DFT results

Within r2SCAN meta-GGA, Pd$_6$Sn$_2$Sb in No. 189 is found to have an imaginary part of the interband dielectric function at 0.5 eV of 46, an imaginary part of the interband dielectric function at 0.75 eV of 50, an imaginary part of the interband dielectric function at 1 eV of 39, an imaginary part of the interband dielectric function at 1.25 eV of 28, an imaginary part of the interband dielectric function at 1.5 eV of 23 and an imaginary part of the interband dielectric function at 2 eV of 19. Within r2SCAN meta-GGA, Eu$_3$P$_3$N$_7$ in No. 13 is found to have an energy separation between the spin-up and spin-down valence band maxima of 2.78 eV and an opposite-spin conduction band edge above the CBM of 0.62 eV.